formula; method; result
RuTe2(100)/BeO(11-20) junction; r²SCAN+rVV10 with HSE06 band edges; "barrier height for holes going from RuTe2 to BeO 2.86 eV; barrier height for electrons going from BeO to RuTe2 -6.03 eV"
CaF2(110)/ZnSe(110) junction; r²SCAN+rVV10 with HSE06 band edges; "barrier height for holes going from CaF2 to ZnSe -4.59 eV; barrier height for electrons going from ZnSe to CaF2 2.56 eV"